Simulation summary

When the cadmium zinc telluride CdZn$_4$Te$_5$ (R$\bar{3}$m) is calculated with DFT-PBEsol, the energy of formation is -0.18 eV/atom.